Calculated properties

Within HSE, a neutral sulfur-site vacancy (site 4 of 8) in Mo2 S8 W1 Zr1 [#156] (36-atom cell) is found to have an electronic DOS in a window of about ±0.4 eV centered on the Fermi energy of 0.130 states/eV per atom.
Cu1 Ti3 Zn2 [#123] was studied in PET-OMat-S (machine-learned potential), where its lowest optical phonon frequency at Γ (imaginary shown as negative) equals 101.3 cm^-1.
Within HSE, Br3 F1 Fr6 H2 [#8] is found to have an average distance from F to its 6 nearest neighbors of 3.283 angstrom and an average distance from Br to its 6 nearest neighbors of 3.672 angstrom.
Within HSE, Ga2 O8 P1 V1 [#81] is found to have an atomic volume of 17 Å³ per atom.
Co2 Sn1 U2 [#127] was studied in GGA-PBEsol, where its total magnetic moment per atom equals 0.2 μ_B/atom.
A neutral Ga-on-Sc antisite in Sc3PtGa5 [P-62m] (27-atom cell) was studied in r²SCAN, where its average outward displacement of the defect's nearest neighbors equals -0.011 angstrom and its largest atomic shift in the host crystal equals 0.139 angstrom.
Substitutional palladium on the antimony site in famatinite-type Cu$_3$SbSe$_4$ (1 in 4) was studied in r²SCAN, where its a equals 5.627 angstrom, its c lattice constant equals 11.18 angstrom, its mean dopant-site bond length (CN = 4) equals 2.451 angstrom and its volume change per atom equals -2.306 %.
Ba1 Pt1 Sr1 [#216] was studied in r²SCAN, where its a equals 7.547 angstrom, its crystal density equals 6.489 g/cm3, its nearest-neighbor distance averaged over all atoms equals 3.268 angstrom and its minimum nearest-neighbour distance equals 3.268 angstrom.
Substitutional arsenic on the selenium site (3-fold site) in gamma-Sr$_2$GeSe$_4$ (1 in 16) was studied in r2SCAN+D3(BJ), where its net spin magnetisation per cell equals 1 μ_B and its maximum spin magnetic moment on a single atom equals 0.394 μ_B.
Ca2 Po1 Te1 [#123] was studied in GAM, where its B$_0$ equals 30 GPa.
Within r²SCAN, MgNbFeNi [F-43m] is found to have an a of 6.018 angstrom, a crystal density of 7.063 g/cm3, a nearest-neighbor distance averaged over all atoms of 2.606 angstrom and an average distance from Fe to its 8 nearest neighbors of 2.606 angstrom.
Within r2SCAN+D3(BJ), substitutional hafnium on the antimony site in B2 Ba1 O7 Sb2 [#155] (1 in 8) is found to have a ΔE$_{sub}$ of -2.6 eV.
Within GGA-PBEsol, a (110) slab of Al5 Rh4 Ti1 [#123] (8.3 Å film) is found to have a surface formation energy of 2.1 J/m^2.
A (110) slab of Mg3 Ni4 Ti1 [#123] (10.5 Å film) was studied in GGA-PBEsol, where its electronic DOS in a window of about ±0.2 eV centered on the Fermi energy equals 0.676 states/eV per atom.
A (11$\bar{2}$0) slab of Co4 Pd1 [#166] (6.3 Å film) was studied in HSE (remark: doubtful: the cells may be in different spin or electronic states, so their differences needn't come from the stated change), where its electronic DOS in a window of about ±0.2 eV centered on the Fermi energy equals 0.166 states/eV per atom, its spin polarization around the Fermi energy equals 58.20 % and its maximum spin magnetic moment on a single atom equals 2.268 μ_B.
Within r²SCAN, Mg5 O6 Zn1 [#123] is found to have an a of 2.982 angstrom and a c lattice constant of 12.65 angstrom.